In3N2As in Cm, neutral As vacancy (site 1 of 2), 36-atom cell, from the pure elements by HSE06 (remark: doubtful: it includes the strain energy of another functional's geometry) -> formation enthalpy 1.41 eV
Au3Sb2 in P21/c, neutral Sb interstitial, 30-atom cell by PBEsol (remark: doubtful: the cell, or its vacuum, may be too small for this result) -> density of states within about 0.4 eV of the Fermi energy 0.415 states/eV per atom